First-principles data

Compound, Symmetry, Case, Functional, Remark, Result
tetragonal BaCuSn₃, "I4mm, #107", "+1% (100) biaxial strain, out-of-plane dimension fixed", HSE06 hybrid DFT, -, density of states N(E) averaged over approximately EF ± 0.2 eV 0.240 states/eV per atom; strain-induced change in total energy 0.550 meV per atom; half-trace of the in-plane stress tensor (compression negative) 0.665 GPa
tetragonal TaCo₂Cu, "P4/mmm, #123", -, SCAN, -, density of states N(E) averaged over approximately EF ± 0.2 eV 0.167 states/eV per atom; ⟨vF⟩ 4.404 10⁵ m/s
cubic HfRuIrGa, "F-43m, #216", at the lattice parameters of TiRuIrGa, DFT-LDA, -, density of states N(E) averaged over approximately EF ± 0.2 eV 0.068 states/eV per atom
tetragonal Ag₅Al, "P4/mmm, #123", -, DFT (PBEsol), -, density of states N(E) averaged over approximately EF ± 0.2 eV 0.287 states/eV per atom
trigonal Nb₂ZrTiN₄, "P3m1, #156", -, r2SCAN meta-GGA, -, density of states N(E) averaged over approximately EF ± 0.2 eV 0.331 states/eV per atom
hexagonal CoB₂, "P6₃/mmc, #194", -, HSE06 hybrid DFT, -, density of states N(E) averaged over approximately EF ± 0.2 eV 0.262 states/eV per atom
tetragonal Ti₂Pt₂Ni₂InAl, "P-4m2, #115", -, DFT (PBEsol), -, density of states N(E) averaged over approximately EF ± 0.2 eV 0.793 states/eV per atom; isotropic shear modulus μ (Hill approximation) 38.44 GPa; Hill-averaged Young's modulus 107.8 GPa; C11 264.7 GPa; C12 103.3 GPa; C13 174.0 GPa
hexagonal MgNi₂Al, "P6₃/mmc, #194", -, rev-vdW-DF2, -, density of states N(E) averaged over approximately EF ± 0.2 eV 0.569 states/eV per atom
cubic MoMn₂Si, "Fm-3m, #225", -, BLYP, -, density of states N(E) averaged over approximately EF ± 0.2 eV 0.598 states/eV per atom; ⟨vF⟩ 2.081 10⁵ m/s
La3AuCu2, P4/mmm, -, vdW-DF2, doubtful, density of states N(E) averaged over approximately EF ± 0.2 eV 0.996 states/eV per atom
ErAuCu4, F-43m, -, LDA+U, -, density of states N(E) averaged over approximately EF ± 0.2 eV 0.567 states/eV per atom; spin polarisation in the vicinity of the Fermi level -6.18 %; max. atomic spin moment ms 2.966 μB
cubic Ru₂AlSi, "Fm-3m, #225", -, DFT-LDA, -, density of states N(E) averaged over approximately EF ± 0.2 eV 0.436 states/eV per atom; ⟨vF⟩ 6.036 10⁵ m/s
orthorhombic BiInSb₂Te₆, "Imm2, #44", -, MS-B86bl, -, density of states N(E) averaged over approximately EF ± 0.2 eV 0.457 states/eV per atom
tetragonal Pd₂AuZn₃, "P4/mmm, #123", "+1.5% (001) biaxial strain, out-of-plane dimension fixed", r2SCAN meta-GGA, -, density of states N(E) averaged over approximately EF ± 0.2 eV 0.305 states/eV per atom; strain-induced change in total energy 6.027 meV per atom; half-trace of the in-plane stress tensor (compression negative) 4.303 GPa
cubic Cu₂Si, "Fm-3m, #225", -, HSE06 hybrid DFT, -, density of states N(E) averaged over approximately EF ± 0.2 eV 0.309 states/eV per atom; ⟨vF⟩ 12.67 10⁵ m/s; isotropic shear modulus μ (Hill approximation) 33.26 GPa; Hill-averaged Young's modulus 90.82 GPa; C11 144.1 GPa; C12 96.30 GPa
HfCr2, Fd-3m, -, AM05, -, density of states N(E) averaged over approximately EF ± 0.2 eV 0.573 states/eV per atom
tetragonal RhPdZnAl, "P4mm, #99", under 3 GPa pressure, DFT-LDA, -, density of states N(E) averaged over approximately EF ± 0.2 eV 0.313 states/eV per atom; ⟨vF⟩ 5.835 10⁵ m/s
orthorhombic NiCuAl, "Amm2, #38", at the lattice parameters of NiCuGa, AM05, -, density of states N(E) averaged over approximately EF ± 0.2 eV 0.368 states/eV per atom
Heusler HfPd₂Sn, "Fm-3m, #225", +0.8% (001) biaxial strain, DFT-LDA, -, density of states N(E) averaged over approximately EF ± 0.2 eV 0.396 states/eV per atom; ⟨vF⟩ 5.234 10⁵ m/s; strain-induced change in total energy -0.275 meV per atom; half-trace of the in-plane stress tensor (compression negative) -0.326 GPa
trigonal WMoSi₂C₄, "P3m1, #156", -, vdW-DF-cx, -, density of states N(E) averaged over approximately EF ± 0.2 eV 0.391 states/eV per atom
Ag4Al, Immm, on the lattice of Mg4Al, DFT (PBEsol), -, density of states N(E) averaged over approximately EF ± 0.2 eV 0.324 states/eV per atom
MoGaSb, I4mm, -, r2SCAN meta-GGA, -, "density of states N(E) averaged over approximately EF ± 0.2 eV 0.127 states/eV per atom; intraband plasma frequency ωp (isotropic average) 1.542 eV; in-plane Drude plasma frequency 1.448 eV; intraband plasma energy for polarisation parallel to the c axis 1.715 eV; product of resistivity and electron mean free path, averaged over directions 84.20 10⁻¹⁶ Ω m²; in-plane ρλ product 93.32 10⁻¹⁶ Ω m²"
hexagonal NbNi₂Al, "P6₃/mmc, #194", -, OFR2, -, density of states N(E) averaged over approximately EF ± 0.2 eV 0.595 states/eV per atom
tetragonal PtAu₃, "P4/mmm, #123", -, HSE06 hybrid DFT, -, density of states N(E) averaged over approximately EF ± 0.2 eV 0.286 states/eV per atom; ⟨vF⟩ 11.80 10⁵ m/s
cubic La₃AlS, "Pm-3m, #221", -, M06-SX, -, density of states N(E) averaged over approximately EF ± 0.2 eV 0.355 states/eV per atom
rhombohedral NbV₂C₂, "R-3m, #166", -, HSE06 hybrid DFT, -, density of states N(E) averaged over approximately EF ± 0.2 eV 0.363 states/eV per atom
orthorhombic SrAg₂GaSn, "Imm2, #44", -, BEEF-vdW, -, density of states N(E) averaged over approximately EF ± 0.2 eV 0.500 states/eV per atom
cubic Mo₆PtCu, "Pm-3, #200", -, DFT-LDA, -, density of states N(E) averaged over approximately EF ± 0.2 eV 0.793 states/eV per atom
delafossite PtCoO₂, -, +4.5% [1-100]/[11-20] shear strain, rev-vdW-DF2, -, density of states N(E) averaged over approximately EF ± 0.2 eV 0.202 states/eV per atom; ⟨vF⟩ 5.519 10⁵ m/s; strain-induced change in total energy 6.785 meV per atom; shearing stress (τ) 4.725 GPa
cubic NiAlSb, "F-43m, #216", -, HSE06 hybrid DFT, -, density of states N(E) averaged over approximately EF ± 0.2 eV 0.213 states/eV per atom; ⟨vF⟩ 7.930 10⁵ m/s
trigonal Y₃ScC₂Te₂, "P3m1, #156", at the lattice parameters of Y₃ScC₂Se₂, rMS-RPBEl, -, density of states N(E) averaged over approximately EF ± 0.2 eV 0.134 states/eV per atom
Ti3Nb3Ir2, R32, -, HSE06 hybrid DFT, -, density of states N(E) averaged over approximately EF ± 0.2 eV 0.526 states/eV per atom